DFT results

r²SCAN+rVV10 run on InP (110) surface, bare before adsorption, with 10.9 × 10¹⁴ I atoms/cm² adsorbed, removal of one surface atom as InI3(g), lateral cell area of 1.47 nm² (remark: not checked against measurements; a rebuilt layer, which a real surface needn't reach; an upper bound) finished: removal energy (at the easiest site found, with any ligands taken from the surface) = 1.44 eV
RPBE//rev-vdW-DF2 run on Ru(C2H5)Cp(CO)2 adsorbed on Ru(10-15) precovered with 1.8 (Cp) per nm², 1.69 nm² cell (remark: the same calculation in rev-vdW-DF2 missed its lab check on clean surfaces; it binds differently on the clean surface) finished: change in adsorption energy from the clean surface (positive if weaker) = 0.14 eV
rev-vdW-DF2//r²SCAN+rVV10 run on bare (001) surface of monoclinic ZrO₂, etch step *OH + *OH → *O + H2O(g) (H2O forming from OH and a neighbouring OH; once the site has reacted with 2 HBr), lateral cell area of 1.07 nm² (remark: not checked against measurements; the initial surface may have a lower form; the product is barely a minimum; the surface is metastable, as it has a lower form) finished: reaction energy (to the adsorbed products, before desorption) = 0.09 eV
RPBE//rev-vdW-DF2 run on loss of one H atom from adsorbed CH₃CH(CH₃)OH to the Mo(110) surface, leaving CH₃CH(CH₂)OH* and H*, at a CH₂CHCHCH₂ precoverage of 1.8 per nm², simulation cell of 1.12 nm² in the surface plane (remark: the layer has a lower arrangement that the search missed) finished: energy of the transition state less that on the clean surface, both relative to the gas = 0.18 eV